Calculated properties

[r²SCAN+U] Zn2FeCr3O8 (zinc iron chromium oxide) (space group R-3m): vibrational free energy (50 K) = 72 meV/atom, vibrational free energy (100 K) = 72 meV/atom, vibrational free energy (200 K) = 65 meV/atom, vibrational free energy (298 K) = 52 meV/atom, vibrational free energy (600 K) = -23 meV/atom, vibrational free energy (1000 K) = -177 meV/atom
[r²SCAN+U] Y2CoGeO6 (space group P21/c): vibrational free energy (50 K) = 65 meV/atom, vibrational free energy (100 K) = 64 meV/atom, vibrational free energy (200 K) = 56 meV/atom, vibrational free energy (298 K) = 40 meV/atom, vibrational free energy (600 K) = -44 meV/atom, vibrational free energy (1000 K) = -211 meV/atom
[r2SCAN meta-GGA] K2BeO2 (space group P21/c): vibrational free energy (50 K) = 64 meV/atom, vibrational free energy (100 K) = 61 meV/atom, vibrational free energy (200 K) = 47 meV/atom, vibrational free energy (298 K) = 24 meV/atom, vibrational free energy (600 K) = -81 meV/atom, vibrational free energy (1000 K) = -274 meV/atom
[r²SCAN+rVV10] Ag2GeHgTe4 (space group I-4): vibrational free energy (50 K) = 16 meV/atom, vibrational free energy (100 K) = 7 meV/atom, vibrational free energy (200 K) = -26 meV/atom, vibrational free energy (298 K) = -71 meV/atom, vibrational free energy (600 K) = -254 meV/atom, vibrational free energy (1000 K) = -555 meV/atom
[r²SCAN+rVV10] BrLuO (space group P4/nmm): vibrational free energy (50 K) = 44 meV/atom, vibrational free energy (100 K) = 39 meV/atom, vibrational free energy (200 K) = 21 meV/atom, vibrational free energy (298 K) = -7 meV/atom, vibrational free energy (600 K) = -133 meV/atom, vibrational free energy (1000 K) = -357 meV/atom
[r2SCAN meta-GGA] moganite-type AlO4P: vibrational free energy (50 K) = 102 meV/atom, vibrational free energy (100 K) = 101 meV/atom, vibrational free energy (200 K) = 94 meV/atom, vibrational free energy (298 K) = 82 meV/atom, vibrational free energy (600 K) = 15 meV/atom, vibrational free energy (1000 K) = -124 meV/atom
[r2SCAN meta-GGA] Ba3N8O6P6 (space group P-3): vibrational free energy (50 K) = 98 meV/atom, vibrational free energy (100 K) = 96 meV/atom, vibrational free energy (200 K) = 89 meV/atom, vibrational free energy (298 K) = 75 meV/atom, vibrational free energy (600 K) = 4 meV/atom, vibrational free energy (1000 K) = -140 meV/atom
[r²SCAN+U] CoLaO6Te (space group P312): vibrational free energy (50 K) = 73 meV/atom, vibrational free energy (100 K) = 72 meV/atom, vibrational free energy (200 K) = 63 meV/atom, vibrational free energy (298 K) = 48 meV/atom, vibrational free energy (600 K) = -32 meV/atom, vibrational free energy (1000 K) = -193 meV/atom
[r2SCAN meta-GGA] SrCa2V2O8 (strontium calcium vanadium oxide) (space group R-3): vibrational free energy (50 K) = 67 meV/atom, vibrational free energy (100 K) = 66 meV/atom, vibrational free energy (200 K) = 55 meV/atom, vibrational free energy (298 K) = 37 meV/atom, vibrational free energy (600 K) = -55 meV/atom, vibrational free energy (1000 K) = -232 meV/atom
[r2SCAN meta-GGA] Hf2ZrN (space group Cmmm): vibrational free energy (50 K) = 43 meV/atom, vibrational free energy (100 K) = 40 meV/atom, vibrational free energy (200 K) = 24 meV/atom, vibrational free energy (298 K) = -1 meV/atom, vibrational free energy (600 K) = -120 meV/atom, vibrational free energy (1000 K) = -335 meV/atom
[r²SCAN+rVV10] CdS2O3·2H2O (space group P21/c): vibrational free energy (50 K) = 154 meV/atom, vibrational free energy (100 K) = 152 meV/atom, vibrational free energy (200 K) = 143 meV/atom, vibrational free energy (298 K) = 127 meV/atom, vibrational free energy (600 K) = 52 meV/atom, vibrational free energy (1000 K) = -93 meV/atom
[r2SCAN meta-GGA] BaPtH4 (space group Immm): vibrational free energy (50 K) = 144 meV/atom, vibrational free energy (100 K) = 141 meV/atom, vibrational free energy (200 K) = 128 meV/atom, vibrational free energy (298 K) = 111 meV/atom, vibrational free energy (600 K) = 32 meV/atom, vibrational free energy (1000 K) = -116 meV/atom
[r2SCAN meta-GGA] LiCrSnS4 (lithium chromium tin sulfide) (space group Imma): vibrational free energy (50 K) = 46 meV/atom, vibrational free energy (100 K) = 44 meV/atom, vibrational free energy (200 K) = 32 meV/atom, vibrational free energy (298 K) = 11 meV/atom, vibrational free energy (600 K) = -95 meV/atom, vibrational free energy (1000 K) = -293 meV/atom
[r²SCAN+rVV10] InSnSbSe (space group R3m): vibrational free energy (50 K) = 18 meV/atom, vibrational free energy (100 K) = 10 meV/atom, vibrational free energy (200 K) = -20 meV/atom, vibrational free energy (298 K) = -62 meV/atom, vibrational free energy (600 K) = -234 meV/atom, vibrational free energy (1000 K) = -523 meV/atom
[r2SCAN meta-GGA] Y3CuO6 (yttrium copper oxide) (space group P-1): vibrational free energy (50 K) = 62 meV/atom, vibrational free energy (100 K) = 61 meV/atom, vibrational free energy (200 K) = 52 meV/atom, vibrational free energy (298 K) = 35 meV/atom, vibrational free energy (600 K) = -52 meV/atom, vibrational free energy (1000 K) = -225 meV/atom
[r2SCAN meta-GGA] BaGeO4Sr (space group P212121): vibrational free energy (50 K) = 55 meV/atom, vibrational free energy (100 K) = 52 meV/atom, vibrational free energy (200 K) = 38 meV/atom, vibrational free energy (298 K) = 15 meV/atom, vibrational free energy (600 K) = -93 meV/atom, vibrational free energy (1000 K) = -292 meV/atom
[r2SCAN meta-GGA] SmNbO4 (samarium niobium oxide) (space group C2/c): vibrational free energy (50 K) = 66 meV/atom, vibrational free energy (100 K) = 65 meV/atom, vibrational free energy (200 K) = 55 meV/atom, vibrational free energy (298 K) = 38 meV/atom, vibrational free energy (600 K) = -51 meV/atom, vibrational free energy (1000 K) = -223 meV/atom
[r2SCAN meta-GGA] F5SbSn (space group Cc): vibrational free energy (50 K) = 38 meV/atom, vibrational free energy (100 K) = 34 meV/atom, vibrational free energy (200 K) = 14 meV/atom, vibrational free energy (298 K) = -15 meV/atom, vibrational free energy (600 K) = -146 meV/atom, vibrational free energy (1000 K) = -377 meV/atom
[r²SCAN+U] Ba2CrO6Sb (space group Fm-3m): vibrational free energy (50 K) = 58 meV/atom, vibrational free energy (100 K) = 56 meV/atom, vibrational free energy (200 K) = 46 meV/atom, vibrational free energy (298 K) = 28 meV/atom, vibrational free energy (600 K) = -65 meV/atom, vibrational free energy (1000 K) = -246 meV/atom
[r2SCAN meta-GGA] Cu2ZnTiS4 (space group I-42m): vibrational free energy (50 K) = 39 meV/atom, vibrational free energy (100 K) = 35 meV/atom, vibrational free energy (200 K) = 18 meV/atom, vibrational free energy (298 K) = -9 meV/atom, vibrational free energy (600 K) = -133 meV/atom, vibrational free energy (1000 K) = -356 meV/atom
[r2SCAN meta-GGA] AgTaF6 (silver tantalum fluoride) (space group P-31c): vibrational free energy (50 K) = 45 meV/atom, vibrational free energy (100 K) = 40 meV/atom, vibrational free energy (200 K) = 18 meV/atom, vibrational free energy (298 K) = -12 meV/atom, vibrational free energy (600 K) = -144 meV/atom, vibrational free energy (1000 K) = -376 meV/atom
[r2SCAN meta-GGA] lacunar spinel GaS8V4 (space group F-43m): vibrational free energy (50 K) = 47 meV/atom, vibrational free energy (100 K) = 45 meV/atom, vibrational free energy (200 K) = 34 meV/atom, vibrational free energy (298 K) = 14 meV/atom, vibrational free energy (600 K) = -89 meV/atom, vibrational free energy (1000 K) = -284 meV/atom
[r2SCAN meta-GGA] N2OZr2 (space group I4/mmm): vibrational free energy (50 K) = 70 meV/atom, vibrational free energy (100 K) = 68 meV/atom, vibrational free energy (200 K) = 60 meV/atom, vibrational free energy (298 K) = 44 meV/atom, vibrational free energy (600 K) = -40 meV/atom, vibrational free energy (1000 K) = -207 meV/atom
[r2SCAN meta-GGA] O12Sb5Y3 (space group I-43m): vibrational free energy (50 K) = 58 meV/atom, vibrational free energy (100 K) = 56 meV/atom, vibrational free energy (200 K) = 44 meV/atom, vibrational free energy (298 K) = 24 meV/atom, vibrational free energy (600 K) = -74 meV/atom, vibrational free energy (1000 K) = -260 meV/atom